Simulation summary

InSn2S3 [#71] by r²SCAN -> real permittivity ε′ at 633 nm 12, Im(ε) at 633 nm 17
KTi2Br6 [#12] by r²SCAN+U+rVV10 shifted to the HSE06 gap -> computed onset–gap separation (E_onset − E_gap) 0.00 eV, optical absorption edge at 10 μm⁻¹ (direct transitions only) 0.86 eV, direct-transition absorption coefficient α(589 nm) 0.21 per μm, ideal solar cell efficiency η (thickness L = 0.5 μm, direct absorption) 13.1 %
La5Mg2In [#139] by r²SCAN -> average QTAIM charge of La 0.52 e, average QTAIM charge of Mg -0.45 e, average QTAIM charge of In -1.68 e
Cs2CuCl4 [Pnma] by r²SCAN+U+rVV10 -> E_form -1.67 eV atom⁻¹
W3Te4 [#148] by r²SCAN+rVV10 -> mean atomic volume 25.7 Å³ per atom
Sc2MgPd9 [P4/mmm] by r²SCAN -> modulus of the magnesium nuclear quadrupole coupling e²Qq/h 0.556 MHz, highest nuclear quadrupole resonance frequency of magnesium 0.167 MHz
B2 AgF by r²SCAN -> electron occupation of the 4d subshell per silver atom 9.9, DOS-weighted average of E − EF over occupied Ag 4d states -1.37 eV, electron occupation of the 2p subshell per fluorine atom 5.7, DOS-weighted average of E − EF over occupied F 2p states -3.43 eV
Ti5SiSb3 [#193] by r²SCAN -> worst-axis resistivity scaling figure of merit ρ0 × λ 36.4 ×10⁻¹⁶ Ω m²